compound	space group	theory	remark	result
lead antimonate	C2/m, no. 12	SevenNet-0 (machine-learned potential)	-	shear modulus (Hill average) 9.87 GPa; Young's modulus (Hill average) 28.27 GPa; Poisson's ratio (Hill average) 0.432; longitudinal speed of sound in a polycrystal 3.669 km/s; transverse speed of sound in a polycrystal 1.273 km/s; elastic Debye temperature 161.3 K
Cr5Ru3	P4/mmm, no. 123	MACE-MPA-0 (machine-learned potential)	doubtful: the cell is unstable against strain in DFT	shear modulus (Hill average) 93.02 GPa; Young's modulus (Hill average) 244.0 GPa; elastic constant C11 301.3 GPa; elastic constant C12 139.2 GPa; elastic constant C13 190.3 GPa; elastic constant C33 316.2 GPa
Sc4AlN5	I4/m	PET-OMat-S (machine-learned potential)	-	shear modulus (Hill average) 146.3 GPa; Young's modulus (Hill average) 353.2 GPa; elastic constant C11 383.2 GPa; elastic constant C12 111.6 GPa; elastic constant C13 113.4 GPa; elastic constant C33 364.4 GPa
Pt6AuMn	Fm-3m, no. 225	PET-OMat-S (machine-learned potential)	not the ground state	shear modulus (Hill average) 45.79 GPa; Young's modulus (Hill average) 126.6 GPa; elastic constant C11 213.0 GPa; elastic constant C12 161.5 GPa; elastic constant C44 67.29 GPa; Poisson's ratio (Hill average) 0.382
Lu2S2Te	Immm, no. 71	MACE-MPA-0 (machine-learned potential)	-	shear modulus (Hill average) 26.37 GPa; Young's modulus (Hill average) 65.89 GPa; Poisson's ratio (Hill average) 0.249; longitudinal speed of sound in a polycrystal 3.506 km/s; transverse speed of sound in a polycrystal 2.026 km/s; elastic Debye temperature 220.5 K
Na8SeS3	Pm-3m	PET-OMAD-S (machine-learned potential)	-	shear modulus (Hill average) 15.73 GPa; Young's modulus (Hill average) 39.89 GPa; highest zone-centre vibration of the computed cell 236.4 cm⁻¹; energy of mixing from Na2S and Na2Se in the Fm-3m structure 3.063 meV/atom; Poisson's ratio (Hill average) 0.268; longitudinal speed of sound in a polycrystal 4.864 km/s
CoRuPd4Al6	I4/mmm, no. 139	HISS	-	shear modulus (Hill average) 89.61 GPa; Young's modulus (Hill average) 230.8 GPa; Poisson's ratio (Hill average) 0.288; longitudinal speed of sound in a polycrystal 6.250 km/s; transverse speed of sound in a polycrystal 3.413 km/s; elastic Debye temperature 476.6 K
MgPtAl5	P4/mmm, no. 123	MACE-MPA-0 (machine-learned potential)	-	shear modulus (Hill average) 32.92 GPa; Young's modulus (Hill average) 88.40 GPa; elastic constant C11 164.4 GPa; elastic constant C12 49.63 GPa; elastic constant C13 78.64 GPa; elastic constant C33 107.0 GPa
KPS	P21/m, no. 11	SevenNet-0 (machine-learned potential)	-	shear modulus (Hill average) 8.97 GPa; Young's modulus (Hill average) 22.95 GPa; Poisson's ratio (Hill average) 0.280; longitudinal speed of sound in a polycrystal 3.886 km/s; transverse speed of sound in a polycrystal 2.150 km/s; elastic Debye temperature 231.7 K
Cd2GeSiSb4	I-4, no. 82	PET-MAD-S 1.6 (machine-learned potential)	-	shear modulus (Hill average) 23.18 GPa; Young's modulus (Hill average) 59.83 GPa; elastic constant C11 70.16 GPa; elastic constant C12 37.29 GPa; elastic constant C13 37.39 GPa; elastic constant C33 64.22 GPa
AgIn5S4Se4	P-42m, no. 111	PET-OMat-S (machine-learned potential)	-	shear modulus (Hill average) 13.46 GPa; Young's modulus (Hill average) 34.42 GPa; elastic constant C11 38.94 GPa; elastic constant C12 24.47 GPa; elastic constant C13 18.35 GPa; elastic constant C33 34.58 GPa
Fr2Cs2CuBr3	Cmmm, no. 65	PET-MAD-S 1.6+D3(BJ) (machine-learned potential)	-	shear modulus (Hill average) 5.63 GPa; Young's modulus (Hill average) 14.45 GPa; highest zone-centre vibration of the computed cell 83.64 cm⁻¹; energy of mixing from Fr4CuBr3 and Cs4CuBr3 in the Cmmm structure -13.34 meV/atom; Poisson's ratio (Hill average) 0.282; longitudinal speed of sound in a polycrystal 2.042 km/s
CoCu7	Fm-3m, no. 225	DFT (r2SCAN)	not the ground state; doubtful	shear modulus (Hill average) 62.16 GPa; Young's modulus (Hill average) 165.1 GPa; elastic constant C11 203.7 GPa; elastic constant C12 138.5 GPa; elastic constant C44 95.62 GPa; Poisson's ratio (Hill average) 0.328
Ta2Mo3C2N3	P3m1, no. 156	SevenNet-l3i5 (machine-learned potential)	-	shear modulus (Hill average) 121.3 GPa; Young's modulus (Hill average) 319.3 GPa; elastic constant C11 437.8 GPa; elastic constant C12 205.0 GPa; elastic constant C13 194.0 GPa; elastic constant C33 560.5 GPa
Ta2Nb2CN	Pm, no. 6	PET-OMAD-S (machine-learned potential)	-	shear modulus (Hill average) 86.78 GPa; Young's modulus (Hill average) 230.9 GPa; Poisson's ratio (Hill average) 0.330; longitudinal speed of sound in a polycrystal 5.390 km/s; transverse speed of sound in a polycrystal 2.713 km/s; elastic Debye temperature 380.7 K
HfRuN2	Pmma	PET-OMAD-S (machine-learned potential)	-	shear modulus (Hill average) 112.0 GPa; Young's modulus (Hill average) 296.2 GPa; Poisson's ratio (Hill average) 0.323; longitudinal speed of sound in a polycrystal 5.931 km/s; transverse speed of sound in a polycrystal 3.036 km/s; elastic Debye temperature 462.2 K